DFT results

DFT (r2SCAN) run on HfWMn2 (No. 225) finished: interband ε2 (0.5 eV) = 44, interband ε2 (0.75 eV) = 37, interband ε2 (1 eV) = 21, interband ε2 (1.25 eV) = 21, interband ε2 (1.5 eV) = 36, interband ε2 (2 eV) = 41
DFT (r2SCAN) run on HfRuPtGa (I-4m2) finished: interband ε2 (0.5 eV) = 5.2, interband ε2 (0.75 eV) = 7.7, interband ε2 (1 eV) = 11, interband ε2 (1.25 eV) = 12, interband ε2 (1.5 eV) = 13, interband ε2 (2 eV) = 18
DFT (r2SCAN) run on HfIr2Al3 (No. 26) finished: interband ε2 (0.5 eV) = 31, interband ε2 (0.75 eV) = 25, interband ε2 (1 eV) = 26, interband ε2 (1.25 eV) = 22, interband ε2 (1.5 eV) = 14, interband ε2 (2 eV) = 15
r2SCAN+rVV10 run on La4CBi2 (No. 139) finished: interband ε2 (3 eV) = 9.3, interband ε2 (5 eV) = 10